First-principles data

When an unsupported (100) film with a thickness of 3.04 nm, made of Rh [No. 225] (16-atomic-layer film with current flowing along [011] at 300 K) is calculated with r2SCAN (remark: not checked against measurements), the ballistic conductance per width (Fermi level shifted by -0.2 eV) is 68.3 G₀/nm, the ballistic conductance per width (Fermi level shifted by -0.1 eV) is 69.2 G₀/nm, the ballistic conductance per width (Fermi level shifted by +0.1 eV) is 71.4 G₀/nm and the ballistic conductance per width (Fermi level shifted by +0.2 eV) is 71.2 G₀/nm.
We ran PW6B95-D3(BJ)//ωB97X-D3(BJ) on gas-phase protolytic ligand exchange between TiBr₄ and (CH₃)₃CNH₂ forming Ti((CH₃)₃CNH)Br₃ and HBr (remark: the same calculation in ωB97M-V missed its lab check on activation energies) and found that its activation enthalpy at 298 K (from separated reactants, singlet path) is 49.7 kJ/mol.
We ran B2GP-PLYP-D3(BJ)//ωB97X-D3(BJ) on the gas-phase dissociative electron attachment e⁻ + Si(CH2Ph)Cl3 → Si(CH2Ph)Cl2⁻ + Cl (remark: not checked against measurements) and found that its thermochemical threshold energy at 0 K is 2.36 eV.
We ran r2SCAN+rVV10 on a surface O atom (bonded to H and Si, and to Hf of the adsorbate; level with the adsorbate-free surface's top heavy atom) beside the adsorbed product of the step O-HfCl(OH)2* + H2O → O-Hf(OH)3* + HCl (earlier: HfCl4 binds at O-H and loses Cl as HCl, then H2O replaces the grafted group's Cl with OH, releasing HCl (twice)) on α-cristobalite SiO2(101) with 4.9 single silanols per nm² (coverage 0.61 per nm²) (remark: the product may have lower forms) and found that its bond length O-H is 0.97 Å, its bond length O-Si is 1.67 Å and its bond length O-Hf (to the adsorbate) is 2.36 Å.
We ran LAK on r2SCAN geometries on a Ga atom (bonded to 5 O; 3.90 Å from the defect) at an O vacancy (charge 0; the missing O was bonded to 4 In; nearest metals In at 1.7 Å, In at 1.9 Å, In at 2.4 Å, In at 2.7 Å and In at 3.6 Å) in a-In–Ga–Zn–O with cation ratio In:Ga:Zn = 2:1:1 (remark: such values missed their lab check; a learned potential made the glass) and found that its quadrupole coupling C_Q of ⁷¹Ga is 9.3 MHz.
When a N interstitial defect in 3C-SiC [No. 216] (charge 0, 1 unpaired e⁻, defect conc. 1E20/cm³) is calculated with r2SCAN + T-matrix and Boltzmann transport (remark: this method missed its lab check; leaves out scattering by the defect's spin or reorientation; may not be converged in the phonon mesh), the lattice thermal conductivity at 200 K is 364 W/(m K), the lattice thermal conductivity at 400 K is 191 W/(m K) and the lattice thermal conductivity at 600 K is 134 W/(m K).
When a single Cu adatom on the Cu_0.75Au_0.25 surface alloy on Cu(100) (alloyed in the top layer only) is calculated with transition-state theory on r2SCAN+rVV10 (remark: not checked against measurements; the added element's arrangement is assumed), the rate per path of hopping in the easiest direction (25 °C) is 74 s⁻¹, the rate per path of hopping in the easiest direction (100 °C) is 10000 s⁻¹, the rate per path of hopping in the easiest direction (250 °C) is 2.9e+06 s⁻¹ and the rate per path of hopping in the easiest direction (400 °C) is 6.7e+07 s⁻¹.
We ran r2SCAN+rVV10 on polar orthorhombic (Pca21) Hf₀.₅Zr₀.₅O₂ with Ti on 6.25% of the cation sites ((111) film, -3% biaxial strain, one Hf₁₅Zr₁₅Ti₂O₆₄ SQS) and found that its effective coordination number of Ti is 6.3, its mean bond length of Ti is 2.011 Å, its effective coordination number of Hf is 6.8, its mean bond length of Hf is 2.108 Å, its effective coordination number of Zr is 6.7 and its mean bond length of Zr is 2.120 Å.
When thermal-mode ALD Mo on Mo(110) (precursor: MoBr₄, co-reactant: (CH₃)₃CNH₂) (doses: 10 Pa for 2 s then 100 Pa for 10 s, with 5 s purges) is calculated with a mean-field microkinetic model on r2SCAN+rVV10//rev-vdW-DF2 (worse than guessing on published processes) (remark: this model missed its lab check; no growth of Mo; that may be false, as this functional puts deposition too far uphill), the net Mo growth per cycle (200 °C) is 0.00 atoms/nm², the net Mo growth per cycle (300 °C) is 0.00 atoms/nm² and the net Mo growth per cycle (400 °C) is 0.00 atoms/nm².
When an isolated pair of neutral Y and Os atoms (lowest electronic state found, relative to the separate atoms) is calculated with scalar-relativistic LDA (remark: not checked against measurements; lacks spin-orbit coupling, which matters here), the interaction energy (1.1 Å apart) is 131.9 eV, the interaction energy (1.2 Å apart) is 78.45 eV, the interaction energy (1.3 Å apart) is 45.24 eV, the interaction energy (1.4 Å apart) is 24.44 eV, the interaction energy (1.5 Å apart) is 11.49 eV and the interaction energy (1.6 Å apart) is 3.604 eV.
When the gas-phase reaction e + CHCl₂Br → CCl₂Br + H⁺ + 2e is calculated with ωB97M-V//ωB97X-D3(BJ), the thermochemical threshold energy at 0 K is 17.41 eV.
When ferroelectric Pca21-phase Hf₀.₂₅Zr₀.₇₅O₂ with uncompensated V_O (3.12% of O sites) (σ = 0, Zr₂₄Hf₈O₆₂ SQS (one configuration), monodomain, direction 1 = longest axis, direction 3 = +P defined from the fluorite structure) is calculated with LDA (remark: not checked against measurements), the elastic constant C44 is 88 GPa, the elastic constant C55 is 96 GPa and the elastic constant C66 is 134 GPa.